## amorphous In-Ga-Zn-O (In:Ga:Zn = 3:1:1), O atom (bonded to 3 In and 1 Ga; 3.33 Å from the defect) at an O vacancy (charge +2; the missing O was bonded to 4 In; nearest metals In at 2.2 Å, In at 2.4 Å, In at 2.5 Å, In at 2.8 Å and Zn at 3.3 Å)
r2SCAN meta-GGA results
remark: not checked against measurements; a learned potential made the glass; includes a lasting rearrangement of the glass; without the cell's charged background, about 0.2 eV higher per unit of positive charge; with the core hole its sign may differ
initial-state O 1s core-level shift (CLS) from the mean O binding energy in the defect-free film: 0.08 eV
initial-state O 1s core-level shift (CLS) from the same atom's binding energy in the pristine structure: 0.07 eV